Simulation summary

Calculations on a complex of a vacancy on the oxygen sublattice and a nitrogen dopant on an oxygen site in monoclinic ZrO2 (P21/c) (charge 0, spin 1/2, on the O site with 4 Zr at a mean 2.21 Å and the O site with 3 Zr at a mean 2.09 Å, about C1 symmetry, nucleus: Zr with 6 O at 2.08 to 2.28 Å and 1 N at 2.21 Å, 6.23 Å from the atom with the most spin) with HSE (remark: hardly checked against measurements for such a metal; much of the isotropic part may be the PAW potential's error; the isotropic part is numerically unsure by about 3 MHz; the orbital term is left out, and may be large; the isotropic part lacks core polarization) yield an a_iso(⁹¹Zr) of -10.3 MHz.